Calculated properties

| Formula | Space group | Functional | Remark | Maximum site-projected spin moment [μ_B] |
|---|---|---|---|---|
| HfTiF6 | Fm-3m | HSE | - | 1.645 |
| AcMnOTe2 | #12 | sX-LDA | not the ground state | 4.653 |